Calculated properties

| crystal | theory | bulk modulus [GPa] |
|---|---|---|
| double perovskite Sr2YSbO6 | r²SCAN | 145 |